Calculated properties

Crystal & Space group & Method & Result \\
\hline
CdCs2O2 & I4/mmm & r²SCAN & crystallographic density D_x 4.81 g/cm3; energy relative to competing phases 39 meV atom⁻¹; cohesive energy 2.82 eV per atom \\
AuCdCs3H4 & I4/mcm & r2SCAN+rVV10 & crystallographic density D_x 4.59 g/cm3; cohesive energy 2.08 eV per atom \\
P2RaSn2 & P42mc & r²SCAN & crystallographic density D_x 5.59 g/cm3; energy relative to competing phases 24 meV atom⁻¹; cohesive energy 3.48 eV per atom \\
PdSeSi & P213 & r2SCAN+rVV10 & crystallographic density D_x 6.70 g/cm3; energy relative to competing phases 165 meV atom⁻¹; cohesive energy 4.42 eV per atom \\
N4OTi5 & I4/mmm & r²SCAN & crystallographic density D_x 5.43 g/cm3; cohesive energy 6.61 eV per atom; density of states at the Fermi level 0.427 per eV per atom \\
Cu3KP4Sc2 & P3m1 & r2SCAN+rVV10 & crystallographic density D_x 4.06 g/cm3; energy relative to competing phases 100 meV atom⁻¹; cohesive energy 4.35 eV per atom; density of states at the Fermi level 0.35 per eV per atom \\
CCr2Si2Y & P4/mmm & r²SCAN & crystallographic density D_x 5.20 g/cm3; cohesive energy 5.13 eV per atom; density of states at the Fermi level 0.43 per eV per atom \\
B8MgO6 & P-3 & r²SCAN & crystallographic density D_x 2.30 g/cm3; cohesive energy 6.08 eV per atom \\
La2GeI2 & P-3m1 & r2SCAN+D4 & crystallographic density D_x 5.24 g/cm3 \\
ZnSn4O2(BO3)2 & P-4 & r²SCAN & crystallographic density D_x 4.44 g/cm3; energy relative to competing phases 142 meV atom⁻¹; cohesive energy 5.01 eV per atom \\
B4CoMo & P-6m2 & r²SCAN & crystallographic density D_x 6.35 g/cm3; energy relative to competing phases 140 meV atom⁻¹; cohesive energy 6.01 eV per atom; density of states at the Fermi level 0.34 per eV per atom \\
BeMgSi & P63/mmc & r²SCAN & crystallographic density D_x 2.19 g/cm3; cohesive energy 3.38 eV per atom; density of states at the Fermi level 0.133 per eV per atom \\